First-principles data

| Crystal | Symmetry | Case | Functional | Remark | Result |
|---|---|---|---|---|---|
| slab model of the orthorhombic Pca21 ZrO₂ (010) surface (free-standing, 6 cation layers) | - | 2×1 surface cell, polar axis c, bare, 1 La on the Zr sublattice and 1 interstitial H per 54 Å² cell, dopants one cation layer beneath the surface | LDA on r²SCAN+rVV10 geometries | the same calculation in r2SCAN+rVV10 missed its lab check; the doped film is only metastable with the dopants in the middle | seg. energy w.r.t. mid-film (negative means favorable) -0.612 eV per La |
| amorphous InGaO_x (In/Ga = 1/5) | - | O atom (bonded to 2 In and 1 Ga at 1.84 to 2.23 Å), sample 6, generated by quenching, no defect introduced | LAK on r²SCAN geometries | such values missed their lab check; a learned potential made the glass | C_Q (e²qQ/h) of ¹⁷O 5.71 MHz |
| reaction MoH2(EtCp)2* → MoH2(cyclo[C(CH2CH2)CHCHCHCH])(EtCp)* + H* on Mo(110) precovered with 1.7 (EtCp) per nm² | - | in-plane cell area 1.75 nm² | rev-vdW-DF2 | - | C-H bond length in the transition state (breaking bond) 1.54 Å; magnitude of the imaginary frequency at the transition state in the rigid-slab approximation 1061 cm-1; net atomic Bader charges summed over the adsorbate in the transition state -2.04 e; zero-point energy correction to the forward activation energy -0.14 eV |
| V_N near the a-Al₂O₃/a-Si₃N₄ interface | - | distance to interface 2 = 5.2 Å, in a-Si₃N₄, Si coordination number 3 | HISS | one site in one model; not converged with the cell's size; the same calculation in HSE06 missed its lab check | effective U for charge state -2 -1.10 eV |
| AlN(101̄0) surface with each top-layer Al capped by one OH and each top-layer N by one H | - | band of the torsion of CH3 bonded to N (mixed with the skeletal bend at Hf bonded to three N and two O; 3 modes per cell) at the reacting site after the step O-H* + Hf(NMe2)4 → O-Hf(NMe2)3* + HNMe2, in-plane cell area of 0.9 nm² | r²SCAN+rVV10 | noisy force constants; the product may have lower forms; less sure, as it couples to atoms that were held | harmonic wave number of the lowest-energy mode in the band 307 cm-1; harmonic wave number of the uppermost mode in the band 336 cm-1; harmonic infrared absorption frequency for surface-normal polarisation 315 cm-1; IR frequency in the harmonic approximation, with the E-field along the surface 334 cm-1 |
| zinc-blende GaAs | - | hydrogen interstitial defect paired with copper incorporated on the gallium sublattice, spin magnetic moments of 1 and 0 μB in charge states 0 and -1, respectively | r2SCAN | depends on the cell's size; such values missed their lab check | luminescence band width at 0 K for capture of an electron by the defect with charge 0 0.08 eV; photoluminescence linewidth at 0 K for recombination of a valence-band hole with the defect in charge state -1 0.07 eV |
| amorphous phase of In-Ga-Zn-O with 5:1:6 cation stoichiometry | - | Zn atom (bonded to 5 O; 3.85 Å from the defect) at interstitial H (charge -1; as a hydroxyl; nearest metals Zn at 2.6 Å, In at 2.7 Å, Ga at 2.8 Å, In at 2.9 Å and In at 2.9 Å) | r2SCAN | such values missed their lab check; a learned potential made the glass; it may ionize in a larger cell; metals trap two of the electrons, and in HSE06 such forms are almost never as stable as charge +1 | ⁶⁷Zn C_Q 22.1 MHz; asymmetry parameter of the nuclear quadrupole interaction 0.41 |
| pristine Cu(110) | - | ordered monolayer of the amine C6H7N (R-NH2 → RNH2*, R = phenyl), grafting density 3.19 molecules/nm², 2 per simulation cell | rev-vdW-DF2 | - | mean number of surface anchoring bonds 1 per molecule; bond length ⟨r(N_mol–Cu_surf)⟩ 2.12 Å |
| OH-terminated α-cristobalite SiO₂(101) bearing 4.9 single Si–OH groups per square nanometer | - | C atom (in C6H18Cl2GeSbSi2; bonded to 3 H and Si; one of 6 alike) of the adsorbed product of the step O-GeCl3* + Sb(SiMe3)3 → O-GeCl2(Sb(SiMe3)2)* + SiMe3Cl (earlier: GeCl4 binds at O-H and loses Cl as HCl), at a coverage of 0.61/nm² | r²SCAN on r²SCAN+rVV10 geometries | the product may have lower forms | net Bader charge of the carbon atom in the ground state -0.72 e; highest minus lowest initial-state C 1s core-level shift (CLS) among like atoms 0.22 eV |
| Rh(100) surface carrying 0.9 adsorbed hydrogen atoms per nm², with no termination before adsorption | - | surface area of 1.15 nm² per cell | rev-vdW-DF2//r²SCAN+rVV10 | r2SCAN+rVV10 missed its lab check on level shifts | WF 5.41 eV; change in work function from the unmodified surface 0.03 eV |
| wurtzite GaN | #186 | cadmium incorporated on the gallium sublattice paired with boron incorporated on the gallium sublattice, q = -1 | r2SCAN | such values missed their lab check | initial-state N 1s core-level shift ΔEB with respect to the perfect crystal for the atom at 1.1 Å from the defect centre -0.76 eV; initial-state N 1s core-level binding-energy shift relative to the perfect crystal, averaged over 2 atoms 2.3 Å from the defect center -0.15 eV; initial-state N 1s BE shift vs. pristine bulk (one atom at 2.7 Å from the defect center, lower-valued of 2 distinct environments there) -1.04 eV; initial-state N 1s core-level binding energy shift relative to the pristine crystal for an atom 2.7 Å from the defect center (higher value of 2 inequivalent site types at that distance) -0.95 eV; initial-state N 1s core-level shift ΔEB with respect to the perfect crystal for the atom at 3.1 Å from the defect centre -0.17 eV; initial-state N 1s BE shift vs. pristine bulk (one atom at 3.6 Å from the defect center, lower-valued of 2 distinct environments there) -0.91 eV |
| third transition state in the aqueous cleavage of the Ti-O bond of TiF3-OSi(OH)3 (a cluster model of a silicate of Ti) by HF | - | 3 further explicit waters, etchant at 1 mol/L, a path on which the metal first binds the new group; at this point: Ti-O breaks | ωB97M-V/SMD//B3LYP-D4 | - | intrinsic atomic orbital (IAO) charge on the Ti center 1.71 e; IAO charge q(O) of the leaving atom -0.88 e |